Na2BaSrP2 in #115 by HISS -> elastic modulus C13 16.99 GPa, elastic modulus C33 66.17 GPa, elastic modulus C44 11.12 GPa, νH 0.295, isotropic aggregate VP 4.266 km s⁻¹, vt (polycrystal) 2.302 km s⁻¹
TaCu3 in #187 by PBEsol -> elastic modulus C13 111.0 GPa, elastic modulus C33 271.3 GPa, elastic modulus C44 55.42 GPa, orientationally averaged unscreened plasma frequency 6.245 eV, free-carrier plasma energy in the ab plane 6.699 eV, bare c-axis plasma frequency ωp,c 5.221 eV
Hf4VRu in #123 by PBEsol (remark: not the ground state) -> elastic modulus C13 95.35 GPa, elastic modulus C33 170.1 GPa, elastic modulus C44 41.21 GPa, maximum site-projected spin moment 1.548 μ_B, orientationally averaged unscreened plasma frequency 4.102 eV, free-carrier plasma energy in the ab plane 4.631 eV
CaTaN2 in #166 by HSE06 -> elastic modulus C13 105.9 GPa, elastic modulus C33 421.4 GPa, elastic modulus C44 154.4 GPa, νH 0.200, isotropic aggregate VP 7.079 km s⁻¹, vt (polycrystal) 4.335 km s⁻¹
LiTlS in #129 by vdW-DF2 -> elastic modulus C13 13.87 GPa, elastic modulus C33 18.58 GPa, elastic modulus C44 2.93 GPa, νH 0.333, isotropic aggregate VP 2.304 km s⁻¹, vt (polycrystal) 1.153 km s⁻¹
ZrZnSn2 in #123 by HSE06 -> elastic modulus C13 71.41 GPa, elastic modulus C33 128.2 GPa, elastic modulus C44 35.51 GPa, νH 0.402
CdCaTe2 in #123 by HISS -> elastic modulus C13 25.54 GPa, elastic modulus C33 88.16 GPa, elastic modulus C44 20.18 GPa, νH 0.272, isotropic aggregate VP 3.772 km s⁻¹, vt (polycrystal) 2.111 km s⁻¹
Fe6SnSi in #123 by r2SCAN (remark: doubtful: it relaxed to a cell whose proportions differ from the given one's by over 8%) -> elastic modulus C13 144.1 GPa, elastic modulus C33 147.4 GPa, elastic modulus C44 119.0 GPa, maximum site-projected spin moment 2.753 μ_B, νH 0.404, isotropic aggregate VP 4.950 km s⁻¹
InGa4AlP6 in #156 by HSE06 -> elastic modulus C13 41.04 GPa, elastic modulus C33 175.1 GPa, elastic modulus C44 44.92 GPa, νH 0.247, hardness (Vickers, empirical estimate) 7.704 GPa, isotropic aggregate VP 6.207 km s⁻¹
MgTl2SiTe4 in #121 by PBEsol -> elastic modulus C13 17.64 GPa, elastic modulus C33 59.32 GPa, elastic modulus C44 13.40 GPa, νH 0.295, isotropic aggregate VP 2.551 km s⁻¹, vt (polycrystal) 1.376 km s⁻¹
CsIrSe2 in #194 by optB88-vdW -> elastic modulus C13 34.65 GPa, elastic modulus C33 76.93 GPa, elastic modulus C44 28.77 GPa, νH 0.272, isotropic aggregate VP 3.631 km s⁻¹, vt (polycrystal) 2.032 km s⁻¹
Rb3ClBr2 in #164 by PBEsol+SOC -> elastic modulus C13 11.79 GPa, elastic modulus C33 20.51 GPa, elastic modulus C44 11.60 GPa, νH 0.285, isotropic aggregate VP 2.740 km s⁻¹, vt (polycrystal) 1.503 km s⁻¹